First-principles data

According to RPBE, a single Ag adatom on Au(111) (remark: the same calculation in r2SCAN+rVV10 missed its lab check on metal adatoms) has an Eb of the adatom relative to the free atom (negative = bound) of -1.633 eV.

According to RPBE, a single adsorbed tantalum atom on (100)-oriented copper strained 3% in biaxial tension (remark: the same calculation in r2SCAN+rVV10 missed its lab check on metal adatoms; the adatom is metastable, as it's lower once it enters or rearranges the surface; functionals disagree on its spin) has an Eb of the adatom relative to the free atom (negative = bound) of -3.955 eV.